| crystal | case | functional | remark | difference of the Ga 2p binding energy from that of gaseous GaCl3 (the solid's counted from the valence band maximum of GaN, and the gas's from the vacuum level) [eV] |
|---|---|---|---|---|
| epitaxial Al$_{0.25}$Ga$_{0.75}$N on GaN(0001) with no misfit strain relaxation | mean line of the regular Ga atoms inside the Al0.25Ga0.75N in a stack | r2SCAN ΔSCF on HSE06 geometries | one small model of the interface; the alloy is an ordered stand-in; includes this model's interface dipole | -10.46 |